HfCuF<sub>7</sub> in P2<sub>1</sub>, monoclinic, (001) slab / HSE06, as a correction to r2SCAN+rVV10 / ionisation energy calculated with HSE06 12.36 eV / hybrid-functional (HSE06) electron affinity at the most stable facet 8.78 eV
BaK<sub>7</sub>SbTe<sub>3</sub> in Immm, orthorhombic, (101) slab / HSE06, as a correction to r2SCAN+rVV10 / ionisation energy calculated with HSE06 2.71 eV / electron affinity χ calculated with HSE06 1.10 eV
PaLaO<sub>4</sub> in I4<sub>1</sub>/amd, tetragonal, (112) slab / HSE06, as a correction to r2SCAN / ionisation energy calculated with HSE06 7.00 eV / electron affinity χ calculated with HSE06 2.47 eV
CsGeBr<sub>3</sub> in P2<sub>1</sub>2<sub>1</sub>2<sub>1</sub>, orthorhombic, (101) slab / HSE06, as a correction to r2SCAN+rVV10 / ionisation energy calculated with HSE06 6.05 eV / electron affinity χ calculated with HSE06 2.35 eV
MoTe<sub>5</sub>O<sub>18</sub> in P2<sub>1</sub>, monoclinic, (001) slab / HSE06, as a correction to r2SCAN+rVV10 / ionisation energy calculated with HSE06 10.48 eV / hybrid-functional (HSE06) electron affinity at the most stable facet 7.46 eV
W5Re2O22 in C2, (001) surface / HSE06, as a correction to r2SCAN+U+rVV10 / ionisation energy calculated with HSE06 9.59 eV / hybrid-functional (HSE06) electron affinity at the most stable facet 6.28 eV
InCu<sub>2</sub>BS<sub>4</sub> in I-4, tetragonal, (101) slab / HSE06, as a correction to r2SCAN+rVV10 / ionisation energy calculated with HSE06 6.07 eV / hybrid-functional (HSE06) electron affinity at the most stable facet 3.58 eV
CdSb<sub>2</sub>O<sub>6</sub> in P-31m, trigonal, (0001) slab / HSE06, as a correction to r2SCAN+rVV10 / ionisation energy calculated with HSE06 8.37 eV / hybrid-functional (HSE06) electron affinity at the most stable facet 4.80 eV